Calculated properties

## Pb₃S₃SeSn (space group R3m)
r2SCAN results
calculated max. energy gap near EF: 0.408 eV
calculated energy of the lowest unoccupied state relative to the highest occupied state: 0.408 eV

## kesterite CZTSe
r2SCAN results
calculated max. energy gap near EF: 0.367 eV
calculated energy of the lowest unoccupied state relative to the highest occupied state: 0.083 eV
lab value: band gap = 1.0 eV (kesterite, approximate value)

## Cs₂I₅STa (space group I4mm)
HSE06 results
calculated max. energy gap near EF: 1.853 eV
calculated energy of the lowest unoccupied state relative to the highest occupied state: 1.853 eV

## AlAs₃Ga₃N (space group Pmm2)
HSE06 results
calculated max. energy gap near EF: 0.603 eV
calculated energy of the lowest unoccupied state relative to the highest occupied state: 0.603 eV

## F₆FeGaRb (space group P312), neutral native rubidium interstitial (Rbᵢ), 27 atoms per supercell
CAM-B3LYP results
remark: doubtful: the moment doesn't fit the electron count, so bands are partly filled on this k-mesh
calculated max. energy gap near EF: 4.642 eV
calculated energy of the lowest unoccupied state relative to the highest occupied state: 0.000 eV
net spin magnetisation per cell: 11.25 μB
highest spin moment of any atom: 3.625 μB

## In5AlP5As (space group Pm), neutral In vacancy (site 1 of 5), 24-atom cell
HSE06 results
calculated max. energy gap near EF: 0.286 eV
calculated energy of the lowest unoccupied state relative to the highest occupied state: 0.000 eV

## Al₃NP₂ (space group P3m1), neutral nitrogen vacancy (V_N) (4-fold site), 36 atoms per supercell
r2SCAN0 results
remark: doubtful
calculated max. energy gap near EF: 0.981 eV

## CrF₅Mn (space group C2/c), substitutional aluminum on the manganese site (Al_Mn), 1-in-4 replacement
DD-RSH-CAM results
remark: doubtful
calculated max. energy gap near EF: 2.279 eV